Calculated properties

formula; case; method; remark; result
free-standing (110) slab of monoclinic (P21/c) ZrO₂ with 12 cation layers; bare; r²SCAN+rVV10; not checked against measurements; "effective coordination number in cation layer 1 from the surface, averaged over both faces 5.3; effective coordination number in cation layer 2 from the surface, averaged over both faces 6.5; effective coordination number in cation layer 3 from the surface, averaged over both faces 6.7; effective coordination number in cation layer 4 from the surface, averaged over both faces 6.7; effective coordination number in cation layer 5 from the surface, averaged over both faces 6.7; effective coordination number in cation layer 6 from the surface, averaged over both faces 6.7"
free-standing (011) slab of polar orthorhombic (Pca21) HfO₂ with 8 cation layers; polar axis c, with 1 × (O replaced by N on the positive face and O replaced by F on the negative face) per 37 Å² cell; r²SCAN+rVV10; not checked against measurements; "effective coordination number (ECoN) of cation layer 1 from the positive polar face 5.2; effective coordination number (ECoN) of cation layer 2 from the positive polar face 6.6; effective coordination number (ECoN) of cation layer 3 from the positive polar face 6.8; effective coordination number (ECoN) of cation layer 4 from the positive polar face 6.7; effective coordination number (ECoN) of cation layer 5 from the positive polar face 6.8; effective coordination number (ECoN) of cation layer 6 from the positive polar face 6.7"
a free-standing (111) film of 5 cation layers cut from polar orthorhombic (Pca21) Hf0.5Zr0.5O2; polar axis c, Hf and Zr in alternate planes, with 5 H2O taken up on each face per 45 Å² cell; r²SCAN+rVV10; not checked against measurements; "effective coordination number (ECoN) of cation layer 1 from the positive polar face 6.5; effective coordination number (ECoN) of cation layer 2 from the positive polar face 6.5; effective coordination number (ECoN) of cation layer 3 from the positive polar face 6.6; effective coordination number (ECoN) of cation layer 4 from the positive polar face 6.6; effective coordination number (ECoN) of cation layer 5 from the positive polar face 6.6"
freestanding (110)-oriented film of rocksalt ZnO (Fm-3m, 7 cation layers thick); bare; r²SCAN+rVV10; "not checked against measurements; it may have no barrier to the lower form; only metastable"; "effective coordination number in cation layer 1 from the surface, averaged over both faces 3.9; effective coordination number in cation layer 2 from the surface, averaged over both faces 5.8; effective coordination number in cation layer 3 from the surface, averaged over both faces 6.0; effective coordination number in cation layer 4 from the surface, averaged over both faces 6.0"